First-principles data

| compound | case | method | remark | result |
|---|---|---|---|---|
| zinc blende AlN co-doped with 8.33% Zn and 4.17% Ta on the cation sites | zero stress, one Al₄₂Zn₄Ta₂N₄₈ special quasirandom structure (SQS) | DFT-r2SCAN | not checked against measurements | a-axis length 4.410 Å |
| Nd-doped polar orthorhombic HfO₂ (Pca2₁) with Nd on 6.25% of cation sites and charge-compensating vacancies on 1.56% of O sites | film orientation (111), 0% biaxial strain, Hf₃₀Nd₂O₆₃ simulation cell, one quasi-random structure | DFT (LDA) | not checked against measurements | a-axis length 5.201 Å; b-axis length 5.002 Å; c 5.041 Å |